Computed values

We ran r2SCAN+rVV10 on one Ir atom on suspended single-layer 1H-MoS₂ with one O substituting for S on the upper side (adatom arriving from the upper side, at its relaxed position, 81-atom periodic layer) and found that its highest filled level relative to the vacuum (on the atom's side) is -5.54 eV and its lowest empty level relative to the vacuum (on the atom's side) is -4.96 eV.
When one Au atom on free-standing pristine monolayer 1H-WSe2, at 6% biaxial tension (where it lands, in a periodic sheet of 81 atoms) is calculated with HSE06+rVV10 on r2SCAN+rVV10 geometries, the highest filled level relative to the vacuum (on the atom's side) is -5.09 eV and the lowest empty level relative to the vacuum (on the atom's side) is -4.51 eV.
When Ti adatom on freestanding h-BN monolayer with a B vacancy, biaxially stretched by 2% (adsorption minimum, periodically repeated 71-atom sheet) is calculated with HSE06+rVV10 on r2SCAN+rVV10 geometries, the highest filled level relative to the vacuum (on the atom's side) is -4.42 eV and the lowest empty level relative to the vacuum (on the atom's side) is -1.58 eV.
We ran HSE06+rVV10 on r2SCAN+rVV10 geometries on one Pd atom on free-standing pristine monolayer InSe (where it lands, in a periodic sheet of 64 atoms) and found that its highest filled level relative to the vacuum (on the atom's side) is -6.42 eV and its lowest empty level relative to the vacuum (on the atom's side) is -4.19 eV.
We ran HSE06+rVV10 on r2SCAN+rVV10 geometries on Pd adatom on free-standing 1H-MoS₂ monolayer with a MoS_6 vacancy, one Mo removed with all six nearest S (adsorption minimum, periodically repeated 74-atom sheet) and found that its highest filled level relative to the vacuum (on the atom's side) is -6.18 eV and its lowest empty level relative to the vacuum (on the atom's side) is -5.41 eV.
We ran r2SCAN+rVV10 on one Rh atom on free-standing single-layer trigonal-prismatic (1H) MoS₂ with one top-face S vacancy, at 6% biaxial tensile strain (adatom arriving from the upper side, at its relaxed position, 80-atom periodic layer) and found that its highest filled level relative to the vacuum (on the atom's side) is -5.70 eV and its lowest empty level relative to the vacuum (on the atom's side) is -5.25 eV.
When one Hf atom on free-standing monolayer 1H-MoS2 with two neighbouring S vacancies in the upper face (where it lands from above, in a periodic sheet of 79 atoms) is calculated with HSE06+rVV10 on r2SCAN+rVV10 geometries, the highest filled level relative to the vacuum (on the atom's side) is -5.86 eV and the lowest empty level relative to the vacuum (on the atom's side) is -4.40 eV.
We ran r2SCAN+rVV10 on one Fe atom on free-standing monolayer 1T-ZrS2 with one S vacancy in the upper face (where it lands from above, in a periodic sheet of 47 atoms) and found that its highest filled level relative to the vacuum (on the atom's side) is -5.25 eV and its lowest empty level relative to the vacuum (on the atom's side) is -5.12 eV.
We ran r2SCAN+rVV10 on one Pt atom on free-standing monolayer 1H-MoS2 with two S vacancies, one in each face and as close as they can be, at 6% biaxial tension (where it lands, in a periodic sheet of 79 atoms) (remark: the spin state depends on the k-mesh) and found that its highest filled level relative to the vacuum (on the atom's side) is -5.85 eV and its lowest empty level relative to the vacuum (on the atom's side) is -5.63 eV.
We ran r2SCAN+rVV10 on isolated Na atom on free-standing monolayer 1H-MoS₂ stretched biaxially by 2%, with two closest-spaced S vacancies on opposite faces (adsorption minimum, periodically repeated 79-atom sheet) and found that its highest filled level relative to the vacuum (on the atom's side) is -4.99 eV and its lowest empty level relative to the vacuum (on the atom's side) is -4.36 eV.
We ran r2SCAN+rVV10 on one Y atom on substrate-free monolayer 1H-MoS₂ with a Mo-centred vacancy including three of its first-shell S atoms (cut from the top face) (adatom arriving from the upper side, at its relaxed position, 77-atom periodic layer) and found that its highest filled level relative to the vacuum (on the atom's side) is -5.55 eV and its lowest empty level relative to the vacuum (on the atom's side) is -5.18 eV.
When single Sn atom on freestanding 1H-MoS₂ monolayer with two adjacent S vacancies in the top S layer (adatom arriving from the upper side, at its relaxed position, 79-atom periodic layer) is calculated with HSE06+rVV10 on r2SCAN+rVV10 geometries, the highest filled level relative to the vacuum (on the atom's side) is -5.94 eV and the lowest empty level relative to the vacuum (on the atom's side) is -4.93 eV.
When Ga single atom + 2 V_Se2 (adjacent columns) in free-standing 1H-MoSe₂ monolayer (adsorption minimum, periodically repeated 77-atom sheet) is calculated with HSE06+rVV10 on r2SCAN+rVV10 geometries, the highest filled level relative to the vacuum (on the atom's side) is -5.50 eV and the lowest empty level relative to the vacuum (on the atom's side) is -4.59 eV.
We ran r2SCAN+rVV10 on one Au adatom on free-standing 1L 1H-MoS₂ with one substitutional Nb (Nb_Mo) (adsorption minimum, periodically repeated 81-atom sheet) and found that its highest filled level relative to the vacuum (on the atom's side) is -5.76 eV and its lowest empty level relative to the vacuum (on the atom's side) is -4.89 eV.
We ran r2SCAN+rVV10 on Ir single atom + 2 V_S2 (adjacent columns) in free-standing 1H-WS₂ monolayer (adsorption minimum, periodically repeated 77-atom sheet) and found that its highest filled level relative to the vacuum (on the atom's side) is -5.37 eV and its lowest empty level relative to the vacuum (on the atom's side) is -4.97 eV.
When Ni/1H-MoS₂ monolayer with one upper-face S monovacancy (one Ni atom, no substrate) (adatom arriving from the upper side, at its relaxed position, 80-atom periodic layer) is calculated with r2SCAN+rVV10, the highest filled level relative to the vacuum (on the atom's side) is -5.96 eV and the lowest empty level relative to the vacuum (on the atom's side) is -4.60 eV.
We ran HSE06+rVV10 on r2SCAN+rVV10 geometries on isolated Mn atom on defective free-standing ML 1T-HfSe₂ (one V_Se, upper Se sublayer) (adatom arriving from the upper side, at its relaxed position, 47-atom periodic layer) (remark: the spin state depends on the k-mesh) and found that its highest filled level relative to the vacuum (on the atom's side) is -4.87 eV and its lowest empty level relative to the vacuum (on the atom's side) is -4.56 eV.
We ran HSE06+rVV10 on r2SCAN+rVV10 geometries on one Hf atom on defect-free freestanding single-layer 1H-MoTe₂ (adsorption minimum, periodically repeated 63-atom sheet) and found that its highest filled level relative to the vacuum (on the atom's side) is -4.37 eV and its lowest empty level relative to the vacuum (on the atom's side) is -3.59 eV.
We ran r2SCAN+rVV10 on free-standing monolayer 1H-MoS2 with a 21.8° tilt boundary of pentagons and heptagons, with Mo-Mo bonds (supercell containing 120 atoms, periodic in-plane) (remark: the cell has a second, opposite boundary) and found that its highest filled level relative to the vacuum is -5.43 eV and its lowest empty level relative to the vacuum is -5.31 eV.
We ran HSE06+rVV10 on r2SCAN+rVV10 geometries on one Cs atom on suspended single-layer 1H-WSe₂ containing one W vacancy (adatom arriving from the upper side, at its relaxed position, 80-atom periodic layer) and found that its highest filled level relative to the vacuum (on the atom's side) is -4.22 eV and its lowest empty level relative to the vacuum (on the atom's side) is -3.53 eV.
We ran HSE06+rVV10 on r2SCAN+rVV10 geometries on one Li atom on suspended single-layer 1H-MoTe₂ with one O substituting for Te on the upper side (adatom arriving from the upper side, at its relaxed position, 63-atom periodic layer) and found that its highest filled level relative to the vacuum (on the atom's side) is -4.61 eV and its lowest empty level relative to the vacuum (on the atom's side) is -3.65 eV.
We ran r2SCAN+rVV10 on Ta adatom on freestanding h-BN monolayer with a B vacancy, biaxially stretched by 6% (adsorption minimum, periodically repeated 71-atom sheet) and found that its highest filled level relative to the vacuum (on the atom's side) is -3.56 eV and its lowest empty level relative to the vacuum (on the atom's side) is -2.12 eV.
When free-standing monolayer 1H-WS2 with O in place of one S of the upper face (supercell containing 81 atoms, periodic in-plane) is calculated with HSE06+rVV10 on r2SCAN+rVV10 geometries, the highest filled level relative to the vacuum (upper face) is -6.23 eV and the lowest empty level relative to the vacuum (upper face) is -3.89 eV.
When single Sb atom on freestanding pristine monolayer 1T-PtSe₂ (adsorption minimum, periodically repeated 48-atom sheet) is calculated with HSE06+rVV10 on r2SCAN+rVV10 geometries, the highest filled level relative to the vacuum (on the atom's side) is -5.39 eV and the lowest empty level relative to the vacuum (on the atom's side) is -4.60 eV.